{"compound": "NaCl-type MgTe", "method": "DFT-HSE06", "median photon energy hν for optical transitions [eV]": 5.016}
{"compound": "Ga6N5P", "space_group": "R3", "method": "DFT-HSE06", "median photon energy hν for optical transitions [eV]": 7.989}
{"compound": "GeOs2Si", "space_group": "P21", "method": "G0W0+BSE", "median photon energy hν for optical transitions [eV]": 3.216}
{"compound": "Zr2TiS3Se3", "space_group": "R3", "method": "rev-vdW-DF2", "median photon energy hν for optical transitions [eV]": 1.801}